crystal; symmetry; functional; result
Ca(HF)(AsF6)2; P21/c; DFT (r2SCAN); "mean Bader atomic volume of calcium 11.4 Å³; mean Bader atomic volume of arsenic 5.0 Å³; mean Bader atomic volume of hydrogen 1.5 Å³; mean Bader atomic volume of fluorine 14.8 Å³"
GeV6W5; Immm; DFT (r2SCAN); "CIE 1976 lightness 79; a* 2; CIELAB b* 2; C* (CIELAB color) 3"
Au3Ge4RhSr2; P-4m2; DFT (r2SCAN); "minimum gold–germanium bond distance d_min 2.55 angstrom; minimum rhodium–germanium bond distance d_min 2.55 angstrom; minimum strontium–gold bond distance d_min 3.37 angstrom"
C19H15ClN2O; P-1; r2SCAN+rVV10; E_form -0.01 eV atom⁻¹
Cl8CrGe2Rb; P-3; r2SCAN+U+rVV10; V/N 25.4 Å3/atom
VMn3Ga2C2; P3m1; DFT (r2SCAN); total magnetic moment per atom 0.00 μB per atom
Ag6AlZn4; Cmcm; DFT (r2SCAN); "small-sphere absorption in water over the 400–700 nm range 15 μm²/μm³; small-sphere absorption in water over the 700–1350 nm range 2.7 μm²/μm³"
BaGd2O5Pd; P4/mbm; hybrid DFT (HSE06); theoretical minimum direct band gap 4.08 eV